We ran PBE0 on RaF2 (space group Fm-3m) and found that its ε∞ is 2.23, its min ω_opt(Γ) is 160 cm^-1 and its frequency of the highest optical mode at the Γ point (LO–TO splitting included) is 310 cm^-1.

We ran r²SCAN on ZrTiN (space group No. 59) and found that its E_f is -1.35 eV atom⁻¹.

We ran r2SCAN+rVV10 on Cu2CdO4 (space group No. 13) and found that its mass per unit volume is 5.99 g/cm^3, its energy relative to the most stable decomposition products is 124 meV/atom and its cohesive energy is 3.80 eV atom⁻¹.

When the (103) surface of SmNi2Si2 (space group I4/mmm) (no spin) is calculated with GGA-PBEsol, the surface energy σ is 1.64 J m-2.

When Li2Mg2InGa3Al2Te8 (space group P21) is calculated with r2SCAN+rVV10, the E_f is -0.66 eV atom⁻¹.

When PtSi2 (space group Fm-3m) is calculated with r²SCAN, the mass per unit volume is 8.71 g/cm^3, the energy relative to the most stable decomposition products is 34 meV/atom, the cohesive energy is 5.42 eV atom⁻¹ and the N(EF) is 0.25 per eV per atom.

When YTaB4 (space group No. 191) is calculated with r²SCAN, the B0 is 233 GPa.

We ran r2SCAN+rVV10 on Pt2SiS6 (space group Pnnm) and found that its thermal-conductivity-weighted median phonon mean free path at 300 K from r2SCAN BTE calculations is 44.5 nm and its 4-phonon to total scattering rate ratio for heat-carrying modes (phonon BTE, r2SCAN, 300 K) is 4.9 %.

We ran r2SCAN, of the electrons alone, at long wavelengths on LaGaN2 (space group Pna21) and found that its birefringence δ is 0.144 and its refractive index n is 2.600.

We ran r²SCAN on SiB8O8F12 (space group No. 1) and found that its magnetization M is 0.00 Bohr magnetons per atom.

When a (11-20)-oriented surface of Ag3Au3Ge10P12 (space group No. 160) is calculated with r²SCAN, the surface energy σ is 0.91 J m-2.

We ran Boltzmann equation in r2SCAN+rVV10 on ZrSn2Se4 (space group No. 12) and found that its fractional contribution of intermode tunnelling to κph at T = 300 K from the phonon Boltzmann equation in r2SCAN is 5.82 %, its ratio of maximum to minimum directional lattice thermal conductivity at 300 K from the Boltzmann transport equation with the r2SCAN functional is 5.13, its worst-direction phonon thermal conductivity kph at 300 K (Boltzmann transport, r2SCAN) is 0.67 W/m·K, its average frequency-normalised phonon linewidth at 300 K (Boltzmann transport, r2SCAN) is 2.80 % and its r2SCAN BTE lattice thermal conductivity at 300 K, averaged over x, y and z is 1.67 W/m·K.

We ran r²SCAN on Ag2HgSiTe4 (space group Pc) and found that its average volume per atom is 31.6 Å³ per atom.

We ran r2SCAN+rVV10 on a (1 0 -2)-oriented surface of PbS5 (space group No. 11) and found that its surface energy σ is 0.24 J m-2.

We ran r²SCAN on YCo3O6 (space group No. 12) and found that its B0 is 171 GPa.

When Zr2InC MAX phase (space group P63/mmc) (spin-orbit: if heavy) is calculated with r²SCAN, the minimum over directions of the phonon-limited resistivity ρ at 300 K (r2SCAN, with SOC correction if any) is 11.05 μΩ·cm, the resistivity along the most resistive direction divided by that along the least resistive (r²SCAN, any spin-orbit correction included) is 5.70, the phonon contribution to the resistivity at 77 K from Ziman's formula with the r2SCAN functional and any spin-orbit coupling (SOC) correction is 2.02 μΩ·cm, the d ln ρe-ph/dT at T = 300 K (r2SCAN, SOC-corrected where applicable) is 0.393 % per K, the electron Drude lifetime τD at T = 300 K from r2SCAN, with spin–orbit correction if any is 21.8 fs and the unscreened plasma frequency (r2SCAN, spin-orbit corrected where applicable) is 3.83 eV.

When TlPbTiTaS6 (space group P21/m) is calculated with Meep, on r2SCAN with the gap of HSE06, the wire-grid PER at 248 nm is 43.0 dB and the wire-grid polarizer transmittance at 248 nm is 41 %.

We ran r²SCAN on NaCa2PbSe3Br (space group Pmmm) and found that its modulus of rigidity is 27 GPa and its Young's modulus of elasticity is 67 GPa.

When a (0 0 1)-oriented surface of stannite Cu2CdSiTe4 (space group No. 121) is calculated with r²SCAN (remark: may be polar), the surface energy σ is 0.84 J m-2.

When Na3Cu3SeS2 (space group No. 63) is calculated with r2SCAN+rVV10 with independent particles and HSE06's gap, where absorption reaches 1 per μm (remark: by direct transitions alone, 0.28 eV above the indirect gap), the optical absorption edge taken at α = 1 μm⁻¹ is 2.02 eV.

When KScSnS4 (space group C2/m) is calculated with HSEsol, the theoretical minimum vertical gap between the valence and conduction bands is 2.20 eV and the mass per unit volume is 3.06 g/cm^3.

We ran r²SCAN on Ca5In2P6 (space group No. 55) and found that its modulus of rigidity is 38 GPa and its Young's modulus of elasticity is 93 GPa.

When KNaSb2Se4 (space group P1) is calculated with r2SCAN+rVV10, the min ω_opt(Γ) is 37 cm^-1 and the frequency of the highest optical mode at the Γ point (LO–TO splitting included) is 260 cm^-1.

We ran HSE06, on the structure from r2SCAN+U on Na2CuZrO4 (space group No. 12) and found that its ε∞ is 3.68.